Crystal, Symmetry, Case, Functional, Remark, Result
Cr2 Mo1, "P63/mmc, #194", -, MACE-MPA-0 (machine-learned potential), -, atomic volume 13 Å³ per atom
Hf2TiTe6, R-3, "neutral Cu interstitial, 36-atom cell", rVV10, -, density of electronic states g(E) within roughly 0.4 eV on either side of the Fermi level 0.485 states/eV per atom
As1 Au1 O4, "I-4, #82", "(100) slab, d_slab = 6.0 Å", HSE06 hybrid DFT, -, average nearest-neighbor distance 1.756 Å; slab thickness d between the centres of the outermost atoms 4.421 Å; shortest nearest-neighbor distance 1.687 Å
Bi1 O6 Sr3, "R-3, #148", "neutral strontium vacancy defect, 40 atoms per supercell, pure elements as reference", DFT-LDA, doubtful: it includes the strain energy of another functional's geometry, defect formation energy 10.5 eV
Mo2 S6 Ti1, "Cm, #8", "sheet, 2L", HISS, -, calculated minimum direct band gap 0.615 eV
N5 Nb2 Ta2 V1, "P-6m2, #187", "neutral vanadium on the tantalum site, periodic cell with 40 atoms", r2SCAN meta-GGA, -, density of electronic states g(E) within roughly 0.4 eV on either side of the Fermi level 0.120 states/eV per atom
CoCu2Al8, C2/m, -, SevenNet-l3i5 (machine-learned potential), -, bulk modulus K 100 GPa
SrCuBi, R3m, "(11-20) surface, 6.9 Å film", HSE06 hybrid DFT, -, ionization energy 3.8 eV